clean Ir(111), Cl atom (bonded to 3 Ir of the surface; one of 2 alike) of the adsorbed product of the step WCl4* → WCl3* + Cl* (earlier: WCl5 dissociates at its bond to Cl), coverage = 0.98/nm2
functional: r2SCAN+rVV10
remark: the product may have lower forms
shortest Cl–Ir bond length to the surface: 2.44 angstrom
length of the longest bond from chlorine to surface iridium: 2.57 angstrom
z − z(top heavy atom of the adsorbate-free surface): 1.9 angstrom